First-principles data

We ran r2SCAN+rVV10 on the etch step *Y + *OH + HF(g) → *Y-F + H2O(g) (HF turning OH into H2O; once the site has reacted with 1 HF) on bare bixbyite Y2O3(111) (1.94 nm² cell) and found that its Y-F distance at the transition state (a bond that the reaction forms) is 2.70 Å, its O-H distance at the transition state (a bond that the reaction forms) is 1.41 Å, its scissile F–H bond length in the transition structure is 1.01 Å, its O-Y distance at the transition state (a bond that the reaction breaks, shortest of 3) is 2.46 Å and its O-Y distance at the transition state (a bond that the reaction breaks, longest of 3) is 2.77 Å.